We ran r2SCAN on BaSr₃Co₂Pd₂N₂ [Fmmm] and found that its volume per atom is 20.8 Å³/atom. When Mg₂Hf₂Pd [I4/mmm] is calculated with optB88-vdW, the volume per atom is 20.3 Å³/atom.